Crystal; Space group; Method; Result
Fm-3m Cu(100) on Fm-3m ZrB12(100), fit 4; -; r2SCAN+rVV10; "W_sep 2.91 J/m²; shortest nearest-neighbour distance across the interface 2.17 Å; work function difference (Cu minus ZrB₁₂) 0.659 eV"
HfO₂(111) (Fm3̄m)/CsS(011) (Immm) stack; -; r2SCAN+rVV10 with HSE06 band edges; "valence band offset ΔEv (positive if lower in CsS) -3.93 eV; conduction band offset ΔEc (positive if lower in CsS) -1.20 eV"
CaSe(100) (Fm3̄m)/GaAs(110) (F4̄3m) stack; -; r2SCAN+rVV10 with HSE06 band edges; "valence band offset ΔEv (positive if lower in GaAs) -0.00249 eV; conduction band offset ΔEc (positive if lower in GaAs) 1.54 eV"
CuAl₂SiBS₇; P3₁, #144; r2SCAN; atomic volume 21.1 A^3/atom